Formula & Space group & System & Functional & Calculated band gap [eV] \\
\hline
Cd$_{2}$ZnS$_{2}$Se(100) slab & I$\bar{4}$m2, no. 119 & t$_{film}$ = 4.1 Å & HSE06@PBE & 2.87 \\
ordered GeS$_{0.2}$Te$_{0.8}$(010) slab & Cm, no. 8 & t$_{film}$ = 8.2 Å & PBEsol & 0.58 \\